PtPdSn₂ (P-3m1) by GGA-PBE => volume 21 Å³ per atom